Computed values

VHfSb [I4/mmm, No. 139] was studied in r2SCAN, where its elastic stiffness constant C33 equals 254.2 GPa, its elastic stiffness constant C44 equals 37.13 GPa, its Poisson's ratio (Hill) equals 0.338, its vL (polycrystal) equals 4.389 km s⁻¹, its speed of sound (shear waves, polycrystal) equals 2.171 km s⁻¹ and its θD^el equals 271.0 K.
Within r2SCAN, SrTeWO6 [P3, No. 143] is found to have an elastic stiffness constant C33 of 47.83 GPa, an elastic stiffness constant C44 of 33.22 GPa, a Poisson's ratio (Hill) of 0.293, a vL (polycrystal) of 3.852 km s⁻¹, a speed of sound (shear waves, polycrystal) of 2.085 km s⁻¹ and a θD^el of 280.0 K.
Sn4Ni [P3121, No. 152] (on the lattice of IrSn4) was studied in r2SCAN, where its elastic stiffness constant C33 equals 104.6 GPa, its elastic stiffness constant C44 equals 26.38 GPa, its Poisson's ratio (Hill) equals 0.311, its vL (polycrystal) equals 3.540 km s⁻¹, its speed of sound (shear waves, polycrystal) equals 1.852 km s⁻¹ and its θD^el equals 215.8 K.
Al3Ru4Mo [P4/mmm, No. 123] was studied in PBEsol, where its elastic stiffness constant C33 equals 410.6 GPa, its elastic stiffness constant C44 equals 105.9 GPa, its Poisson's ratio (Hill) equals 0.295, its vL (polycrystal) equals 6.693 km s⁻¹, its speed of sound (shear waves, polycrystal) equals 3.610 km s⁻¹ and its θD^el equals 503.8 K.
Al5CoNi4 [P4/mmm, No. 123] was studied in HSE06, where its elastic stiffness constant C33 equals 200.9 GPa, its elastic stiffness constant C44 equals 130.0 GPa, its Poisson's ratio (Hill) equals 0.319, its vL (polycrystal) equals 6.700 km s⁻¹, its speed of sound (shear waves, polycrystal) equals 3.456 km s⁻¹ and its θD^el equals 508.5 K.
CaRuFeP2 [I-4m2] was studied in r2SCAN, where its elastic stiffness constant C33 equals 84.92 GPa, its elastic stiffness constant C44 equals 75.27 GPa, its Poisson's ratio (Hill) equals 0.177, its vL (polycrystal) equals 6.039 km s⁻¹, its speed of sound (shear waves, polycrystal) equals 3.784 km s⁻¹ and its θD^el equals 499.2 K.
Within PBEsol, Ni2MoCrTi4 [P4/mmm, No. 123] is found to have an elastic stiffness constant C33 of 284.7 GPa, an elastic stiffness constant C44 of 53.87 GPa, a Poisson's ratio (Hill) of 0.347, a vL (polycrystal) of 6.107 km s⁻¹, a speed of sound (shear waves, polycrystal) of 2.957 km s⁻¹ and a θD^el of 413.0 K.
Within r2SCAN, NbAuIn [P63/mmc] is found to have an elastic stiffness constant C33 of 232.0 GPa, an elastic stiffness constant C44 of 56.75 GPa, a Poisson's ratio (Hill) of 0.366, a vL (polycrystal) of 4.196 km s⁻¹, a speed of sound (shear waves, polycrystal) of 1.927 km s⁻¹ and a θD^el of 243.3 K.
AlZn2Hf5 [I4/mmm, No. 139] (on the lattice of Ti5Zn2Al) was studied in r2SCAN, where its elastic stiffness constant C33 equals 262.6 GPa, its elastic stiffness constant C44 equals 131.8 GPa, its Poisson's ratio (Hill) equals 0.337, its vL (polycrystal) equals 4.785 km s⁻¹, its speed of sound (shear waves, polycrystal) equals 2.373 km s⁻¹ and its θD^el equals 315.4 K.
CdTe [R3m, No. 160] was studied in PBE0-1/3, where its elastic stiffness constant C33 equals 71.61 GPa, its elastic stiffness constant C44 equals 12.95 GPa, its Poisson's ratio (Hill) equals 0.338, its vL (polycrystal) equals 3.295 km s⁻¹, its speed of sound (shear waves, polycrystal) equals 1.631 km s⁻¹ and its θD^el equals 166.7 K. In experiments on CdTe (F-43m), the longitudinal speed of sound is 3.08 km/s and the Debye temperature is 162 K. In experiments on CdTe (zincblende, F-43m), the Poisson's ratio is 0.41 and the transverse speed of sound is 1.7 km/s (300 K).
ScCuSO [R3m] was studied in PBEsol, where its elastic stiffness constant C33 equals 313.4 GPa, its elastic stiffness constant C44 equals 2.52 GPa and its Poisson's ratio (Hill) equals 0.403.
SnInCu2Ni2 [P-6m2, No. 187] was studied in PBEsol, where its elastic stiffness constant C33 equals 280.7 GPa, its elastic stiffness constant C44 equals 27.88 GPa and its Poisson's ratio (Hill) equals 0.419.
Within PBEsol, MoVP2 [P63/mmc, No. 194] (on the lattice of MnMoP2) is found to have an elastic stiffness constant C33 of 506.8 GPa, an elastic stiffness constant C44 of 250.6 GPa, a Poisson's ratio (Hill) of 0.258, a vL (polycrystal) of 8.119 km s⁻¹, a speed of sound (shear waves, polycrystal) of 4.635 km s⁻¹ and a θD^el of 650.9 K.
Y6Cu2ZnAg3 [I4mm] was studied in r2SCAN, where its elastic stiffness constant C33 equals 104.7 GPa, its elastic stiffness constant C44 equals 34.35 GPa, its Poisson's ratio (Hill) equals 0.315, its vL (polycrystal) equals 4.172 km s⁻¹, its speed of sound (shear waves, polycrystal) equals 2.170 km s⁻¹ and its θD^el equals 255.7 K.
SnAu6Pd [I4/mmm, No. 139] was studied in PBEsol, where its elastic stiffness constant C33 equals 186.7 GPa, its elastic stiffness constant C44 equals 49.71 GPa, its Poisson's ratio (Hill) equals 0.404, its vL (polycrystal) equals 3.463 km s⁻¹, its speed of sound (shear waves, polycrystal) equals 1.392 km s⁻¹ and its θD^el equals 181.9 K.
Cd2NaCsP2 [P4mm, No. 99] was studied in PBEsol, where its elastic stiffness constant C33 equals 30.44 GPa, its elastic stiffness constant C44 equals 5.76 GPa, its Poisson's ratio (Hill) equals 0.295, its vL (polycrystal) equals 3.030 km s⁻¹, its speed of sound (shear waves, polycrystal) equals 1.635 km s⁻¹ and its θD^el equals 181.3 K.
Within r2SCAN, Pd8Ru [I4/mmm, No. 139] is found to have an elastic stiffness constant C33 of 237.1 GPa, an elastic stiffness constant C44 of 97.62 GPa, a maximum atom-resolved spin moment of 2.512 Bohr magnetons, a Poisson's ratio (Hill) of 0.334, a vL (polycrystal) of 4.855 km s⁻¹ and a speed of sound (shear waves, polycrystal) of 2.427 km s⁻¹.
Within HSE06, YRh2Al2 [I4/mmm] (on the lattice of YCo2Al2) is found to have an elastic stiffness constant C33 of 282.4 GPa, an elastic stiffness constant C44 of 40.86 GPa, a Poisson's ratio (Hill) of 0.435, a vL (polycrystal) of 5.812 km s⁻¹, a speed of sound (shear waves, polycrystal) of 1.969 km s⁻¹ and a θD^el of 266.3 K.
Within r2SCAN, ZnCo2Sc3 [P4/mmm, No. 123] (remark: not the ground state; doubtful) is found to have an elastic stiffness constant C33 of 158.0 GPa, an elastic stiffness constant C44 of 63.21 GPa, a Poisson's ratio (Hill) of 0.280, a vL (polycrystal) of 5.786 km s⁻¹, a speed of sound (shear waves, polycrystal) of 3.198 km s⁻¹ and a θD^el of 420.1 K.
Within PBEsol, Au2Rh4Sc2B [I4/mmm, No. 139] is found to have an elastic stiffness constant C33 of 297.1 GPa, an elastic stiffness constant C44 of 63.50 GPa, a Poisson's ratio (Hill) of 0.332, a vL (polycrystal) of 5.093 km s⁻¹, a speed of sound (shear waves, polycrystal) of 2.552 km s⁻¹ and a θD^el of 348.8 K.
Within PBEsol, Al3Ni2 [P-3m1, No. 164] (on the lattice of Rh2Al3) is found to have an elastic stiffness constant C33 of 181.4 GPa, an elastic stiffness constant C44 of 70.25 GPa, a Poisson's ratio (Hill) of 0.173, a vL (polycrystal) of 6.303 km s⁻¹, a speed of sound (shear waves, polycrystal) of 3.965 km s⁻¹ and a θD^el of 524.8 K.
Bi2Ga2Ca [P63/mmc, No. 194] was studied in HSE06, where its elastic stiffness constant C33 equals 67.36 GPa, its elastic stiffness constant C44 equals 24.76 GPa, its Poisson's ratio (Hill) equals 0.241, its vL (polycrystal) equals 3.368 km s⁻¹, its speed of sound (shear waves, polycrystal) equals 1.966 km s⁻¹ and its θD^el equals 208.4 K.
Within PBEsol, PdBaP [P63/mmc, No. 194] is found to have an elastic stiffness constant C33 of 109.2 GPa, an elastic stiffness constant C44 of 29.72 GPa, a Poisson's ratio (Hill) of 0.324, a vL (polycrystal) of 4.269 km s⁻¹, a speed of sound (shear waves, polycrystal) of 2.180 km s⁻¹ and a θD^el of 253.4 K.
Within r2SCAN, PbHgLa [P63mc, No. 186] is found to have an elastic stiffness constant C33 of 62.37 GPa, an elastic stiffness constant C44 of 27.75 GPa, a Poisson's ratio (Hill) of 0.343, a vL (polycrystal) of 2.678 km s⁻¹, a speed of sound (shear waves, polycrystal) of 1.310 km s⁻¹ and a θD^el of 142.3 K.
Within PBEsol, Rh4NiSi2 [R-3m] is found to have an elastic stiffness constant C33 of 371.2 GPa, an elastic stiffness constant C44 of 101.6 GPa, a Poisson's ratio (Hill) of 0.326, a vL (polycrystal) of 6.198 km s⁻¹, a speed of sound (shear waves, polycrystal) of 3.148 km s⁻¹ and a θD^el of 445.4 K.
Within r²SCAN+D3(BJ), Al3Se2S [P3m1, No. 156] (on the lattice of Ga3Se2S) is found to have an elastic stiffness constant C33 of 46.56 GPa, an elastic stiffness constant C44 of 12.35 GPa and a Poisson's ratio (Hill) of 0.250.
Within HSE06, Pt8MoV [P4/m, No. 83] is found to have an elastic stiffness constant C33 of 393.1 GPa, an elastic stiffness constant C44 of 136.9 GPa, a Poisson's ratio (Hill) of 0.338, a vL (polycrystal) of 4.699 km s⁻¹, a speed of sound (shear waves, polycrystal) of 2.324 km s⁻¹ and a θD^el of 316.3 K.
Within r2SCAN, SnY3Mg2 [P-3m1, No. 164] (on the lattice of Mg2Y3Al) is found to have an elastic stiffness constant C33 of 133.4 GPa, an elastic stiffness constant C44 of 28.83 GPa, a Poisson's ratio (Hill) of 0.265, a vL (polycrystal) of 4.712 km s⁻¹, a speed of sound (shear waves, polycrystal) of 2.663 km s⁻¹ and a θD^el of 297.8 K.
3R-AgScO2 was studied in PBEsol, where its elastic stiffness constant C33 equals 356.3 GPa, its elastic stiffness constant C44 equals 12.30 GPa and its Poisson's ratio (Hill) equals 0.369.
Within PBEsol, NiFeCe2N [P4/mmm, No. 123] is found to have an elastic stiffness constant C33 of 359.5 GPa, an elastic stiffness constant C44 of 8.13 GPa and a Poisson's ratio (Hill) of 0.392.
AgNbSi2 [P4/nmm, No. 129] was studied in PBEsol, where its elastic stiffness constant C33 equals 239.8 GPa, its elastic stiffness constant C44 equals 84.46 GPa, its Poisson's ratio (Hill) equals 0.275, its vL (polycrystal) equals 6.293 km s⁻¹, its speed of sound (shear waves, polycrystal) equals 3.506 km s⁻¹ and its θD^el equals 468.6 K.
TaCuF6 [P42/mcm, No. 132] was studied in r2SCAN, where its elastic stiffness constant C33 equals 70.73 GPa, its elastic stiffness constant C44 equals 7.64 GPa, its Poisson's ratio (Hill) equals 0.406, its vL (polycrystal) equals 3.395 km s⁻¹, its speed of sound (shear waves, polycrystal) equals 1.348 km s⁻¹ and its θD^el equals 195.4 K.